First-principles data

PdGeS₃ [Cmmm, #65] | r2SCAN meta-GGA | magnetization M: 0.00 μB/atom
SrGeP₂Se₆ [P2₁, #4] | r2SCAN+rVV10 | magnetization M: 0.00 μB/atom
Nd-Ir-Pt-Be compound NdIrPt₂Be₂ [Cmmm, #65] | r2SCAN+rVV10 | heat of formation: -0.92 eV atom⁻¹
rubidium rhodium arsenide (RbRhAs) [P4/nmm, #129] | phonons alone in PBEsol, at 300 K | electron MFP at 300 K: 8.1 nm
RbBr₂F [P4/mmm, #123] | HSE06 hybrid DFT | calculated minimum direct band gap: 2.93 eV
Pd-Pt-Zn compound Pd₈Pt₁₁Zn₅ [P4/mmm, #123] | DFT (PBEsol) | atomic volume: 14.5 Å^3/atom
lead manganese selenide (Pb₄MnSe₅) [R3̄m, #166] | HSE06 hybrid DFT | calculated band gap Eg: 0.59 eV
Na-Mg-Pd-Pt compound NaMg₂Pd₂Pt [P4/mmm, #123] | r2SCAN meta-GGA | ρ(300 K) for 8 nm × 8 nm wire from r2SCAN: 15.9 micro-ohm cm
strontium bismuth niobium oxide (Sr₂BiNbO₆) [R3, #146] | r2SCAN meta-GGA | density: 6.14 g/cm3 | energy relative to competing phases: 72 meV atom⁻¹ | atomisation energy per atom: 5.60 eV atom⁻¹
BiOI (bismuth(III) oxyiodide) [I4/mmm, #139] | HSE06 hybrid DFT | calculated band gap Eg: 2.31 eV; vs measured: BiOI (P4/nmm): band gap = 1.89 eV (298 K, indirect, optical absorption)
Sr2ScNbO6 [P21/c] | r2SCAN meta-GGA (remark: without LO-TO splitting) | ω_max(Γ): 813 1/cm
Ca-Zn-Sn compound CaZnSn [F4̄3m, #216] | HSE06 hybrid DFT (remark: without LO-TO splitting) | ω_max(Γ): 204 1/cm